MgHf₂CoNi₂Sb₃ (space group No. 8)
functional: r2SCAN
density: 9.24 g/cm³
energy above competing phases: 12 meV/atom
cohesive energy: 4.66 eV/atom